Calculated properties

gaseous Pt(OH)(dmap), name: (1-dimethylamino-2-propoxo)(hydroxo)platinum by ωB97M-V//ωB97X-D3(BJ) -> 2S+1 (ground state) 1
gaseous Ni(Me-amd)Cl, Me-amd: N,N'-dimethylacetamidinate by ωB97M-V//ωB97X-D3(BJ) -> multiplicity of the electronic ground state 3
gaseous CoH(CH3)(CO)3 by ωB97M-V//ωB97X-D3(BJ) (remark: a species has a lower, rearranged form) -> multiplicity of the electronic ground state 2
gaseous W(NH2)3Cl2 by ωB97M-V//ωB97X-D3(BJ) -> multiplicity of the electronic ground state 2
gaseous CoCp(py), name: (cyclopentadienyl)(pyridine)cobalt by ωB97M-V//ωB97X-D3(BJ) -> 2S+1 (ground state) 3
gaseous WBr4F by ωB97M-V//ωB97X-D3(BJ) -> multiplicity of the electronic ground state 2
gaseous Ti(N(CH3)2)2Cl by ωB97M-V//ωB97X-D3(BJ) -> multiplicity of the electronic ground state 2
gaseous CrCp(CO)(NO)⁺, cation of: carbonyl(cyclopentadienyl)(nitrosyl)chromium by ωB97M-V//ωB97X-D3(BJ) (remark: a ground state's spin is unsure; spin-contaminated) -> 2S+1 (ground state) 2
gaseous Ni(OH)(dmap), name: (1-dimethylamino-2-propoxo)(hydroxo)nickel by ωB97M-V//ωB97X-D3(BJ) -> 2S+1 (ground state) 3
gaseous Rh(cyclo[C(CH2CH2)CHCHCHCH])(CO)2 by ωB97M-V//ωB97X-D3(BJ) -> multiplicity of the electronic ground state 2
gaseous Ru(OH)F4 by ωB97M-V//ωB97X-D3(BJ) -> multiplicity of the electronic ground state 4
gaseous MnCp(CO)(N2), name: carbonyl(cyclopentadienyl)(dinitrogen)manganese by ωB97M-V//ωB97X-D3(BJ) (remark: a ground state's spin is unsure) -> 2S+1 (ground state) 3